Task: estimate the MACE-MPA-0+D3(BJ) (machine-learned potential) result for C7H8N4Se in P21, monoclinic.
Answer: bulk elastic modulus 15 GPa